Computed values

formula  symmetry  case  functional  remark  result
Ge-O bond breaking by HF(aq) in SiGe modeled as a Ge(SiH$_{3}$)$_{3}$-OH cluster  -  reactants plus 3 explicit H2O, etchant conc. 1 M, direct non-adduct route  ωB97M-V/C-PCM//B3LYP-D4  this method missed its lab check  ΔG‡(25 °C, largest rise from reactants or any earlier minimum) 78.3 kJ mol⁻¹; log10 of the Eyring rate constant per bond (s⁻¹) at 25 °C and 1 M etchant -0.9
bare GaN (10$\bar{1}$0) slab subjected to +1.5% in-plane strain  -  reaction NH3(g) → NH2* + H* (dissociative adsorption; NH2 goes to the Ga atom and H to the N atom) at two bonded surface atoms (bare Ga and bare N), surface supercell of 1.35 nm²  r2SCAN+rVV10  not checked against measurements  pre-reaction adsorption energy, negative when bound -1.62 eV; ΔE$_{rxn}$ from the separated reactants to the product -1.96 eV
MgZn$_{7}$Se$_{8}$  No. 216  Fe$_{i}$ defect, chemically ordered alloy  DFT-r2SCAN  a lower state may be missing  μ_Fe in the PAW sphere at defect charge state q = +1 2.84 μ_B; μ_Fe in the PAW sphere at defect charge state q = 0 2.33 μ_B
gallium silicate model compound Si(OH)$_{3}$-OGa(OH)$_{2}$(H$_{2}$O) undergoing Si–O cleavage by H$_{3}$PO$_{4}$ in aqueous medium  -  plus 3 explicit H2O, etchant conc. 1 M, proceeding associatively  r2SCAN-D4/SMD//B3LYP-D4  this method missed its lab check; the change with temperature is unreliable; the metal has fewer neighbors than in many solids, so may react far more easily than its film; the metal may hold too few waters; forms with a further bridge, which can be much lower, were left out  log10 of the Eyring rate constant per bond (s⁻¹) at 80 °C and 1 M etchant 4.1
adsorbate-free Co(0001) surface  -  ordered monolayer of the phosphonic acid C11H26NO3P (R-PO(OH)2 → RPO3H* + ½ H2, R = 11-aminoundecyl), 4.76 molecules/nm², 1 per cell  rev-vdW-DF2  not checked against measurements  energy of reaction per attached molecule starting from the unfunctionalised substrate and the gas (negative if downhill) -2.66 eV; energy change per unit area on reaction of the gas with the uncoated surface (negative if energy is released) -12.7 eV/nm²; WF of the uncoated surface 5.23 eV
SiCl$_{4}$ adsorbed at Ni/Si-terminated NiSi(111) with 1.9 nm⁻² of pre-adsorbed dmap  -  1.54 nm² cell, dmap: 1-dimethylamino-2-propoxide  rev-vdW-DF2  this method missed its lab check on clean surfaces; the layer has a lower arrangement that the search missed; the clean surface's cell may differ in width  adsorption energy relative to that on the clean surface (positive = destabilized) -0.05 eV
am-In$_{2}$O$_{3}$  -  hydroxyl's H at interstitial H (charge -1; with two electrons trapped on metals)  LAK on r2SCAN geometries  such values missed their lab check, which had only other elements; a learned potential made the glass; most sites may ionize in a larger cell; some sites aren't minima in HSE06; most sites include a lasting rearrangement of the glass; most sites are probably less stable than at charge +1  ²H nuclear quadrupole coupling constant C_Q (mean absolute value, 35 sites) 0.234 MHz; minimum magnitude of the ²H quadrupolar coupling constant C_Q over 35 sites 0.134 MHz; maximum magnitude of the ²H quadrupolar coupling constant C_Q over 35 sites 0.304 MHz; 1σ spread in the magnitude of C_Q(²H) across 35 sites 0.050 MHz; mean absolute value of C_Q(H-2) over the 4 sites where its O neighbour is bonded to 2 In 0.267 MHz; mean absolute value of C_Q(H-2) over the 30 sites where its O neighbour is bonded to 3 In 0.230 MHz
β-Ga$_{2}$O$_{3}$  No. 12  (F$_{O}$–Fe$_{Ga}$) defect complex, charge 0, spin 2, on the O site with 3 Ga at a mean 1.91 Å and the Ga site with 6 O at a mean 2.00 Å, about C1 symmetry, nucleus: F with 2 Ga at 1.90 to 2.13 Å and 1 Fe at 2.26 Å, part of the defect, 2.26 Å from the atom with the most spin  DFT-HSE06  -  spin-up minus spin-down electron count in the atom's Voronoi cell 0.028 electrons; s contribution to the site's PAW-sphere spin magnetisation 0.002 electrons; PAW-sphere p spin population of the atom 0.014 electrons